First-principles data

A (100) slab of monoclinic AgCu<sub>2</sub>Sn [P2<sub>1</sub>/m, monoclinic] (10.0 Å thin film) was studied in DFT (PBEsol) (remark: doubtful: it includes the strain energy of another functional's geometry), where its γ<sub>surf</sub> equals 0.9 J/m2.
The (11-20) surface of GeSi3C3Sn [P3m1] (8.3 Å film) was studied in PET-MAD-S 1.6 (machine-learned potential), where its γ<sub>surf</sub> equals 1.0 J/m2.
Within DFT (PBEsol), a (110) slab of B20 PtAl [P2<sub>1</sub>3, cubic] (3.4 Å thin film) is found to have a γ<sub>surf</sub> of 1.9 J/m2.
The (100) surface of IrCuAl4 [I422] (6.0 Å film) was studied in DFT (r2SCAN) (remark: doubtful: it includes the strain energy of another functional's geometry), where its γ<sub>surf</sub> equals 1.7 J/m2.
The (100) surface of RuCoGeSi [P21] (13.9 Å film) was studied in DFT (PBEsol), where its γ<sub>surf</sub> equals 1.9 J/m2.
As measured, Si3N4 (phase not stated) has a mean surface energy of 1.8 J/m² (clean powder surface). Within CHGNet 0.3.0+D3(BJ) (machine-learned potential), a (0001) slab of β-Si<sub>3</sub>N<sub>4</sub> (5.8 Å thin film) is found to have a γ<sub>surf</sub> of 2.6 J/m2.
A (001) slab of B1 ZnO (12.8 Å thin film) was studied in DFT (PBEsol), where its γ<sub>surf</sub> equals 0.8 J/m2.
Within DFT (PBEsol), a (010) slab of monoclinic AgBi<sub>2</sub>S<sub>3</sub>Br [P2<sub>1</sub>/m, monoclinic] (4.0 Å thin film) is found to have a γ<sub>surf</sub> of 0.2 J/m2.
Within DFT (PBEsol), the (10-10) surface of Ti2Ga [P63/mmc] (11.6 Å film) is found to have a γ<sub>surf</sub> of 2.3 J/m2.
The (100) surface of PtPb4 [P4/nbm] (6.7 Å film) was studied in EAM (force field), where its γ<sub>surf</sub> equals 0.0 J/m2.
The (101) surface of CuAl2-type CrSb2 [I4/mcm] (10.8 Å film) was studied in DFT (LDA) (remark: doubtful: it includes the strain energy of another functional's geometry), where its γ<sub>surf</sub> equals 0.9 J/m2.
Within PET-OMat-S (machine-learned potential), a (001) slab of monoclinic CoNi<sub>4</sub> [C2/m, monoclinic] (15.7 Å thin film) is found to have a γ<sub>surf</sub> of 2.4 J/m2.
A (001) slab of K2NiF4-type Ba<sub>2</sub>SnO<sub>4</sub> (19.9 Å thin film) was studied in DFT (PBE), where its γ<sub>surf</sub> equals 0.6 J/m2.
Within PET-OMat-S (machine-learned potential), a (10-11) slab of rhombohedral Ni<sub>2</sub>Cu<sub>3</sub> [R-3m, rhombohedral] (6.5 Å thin film) is found to have a γ<sub>surf</sub> of 2.0 J/m2.
In the lab, In (phase not stated) shows a mean surface energy of 0.674 J/m² (high temperature, printed temperature unit doubtful). A (110) slab of cubic In [Fm-3m, cubic] (10.1 Å thin film) was studied in DFT (PBE), where its γ<sub>surf</sub> equals 0.4 J/m2.
A (100) slab of monoclinic Co<sub>2</sub>GeSi [P2<sub>1</sub>, monoclinic] (8.9 Å thin film) was studied in CHGNet 0.3.0 (machine-learned potential), where its γ<sub>surf</sub> equals 0.7 J/m2.